Computed values

Sr2PdAuN (space group P4/mmm) was studied in PET-MAD-S 1.6 (machine-learned potential), where its shear modulus (Hill average) equals 35.77 GPa, its Young's modulus (Hill average) equals 90.79 GPa, its elastic constant C11 equals 110.6 GPa, its elastic constant C12 equals 23.94 GPa, its elastic constant C13 equals 35.59 GPa and its elastic constant C33 equals 206.9 GPa.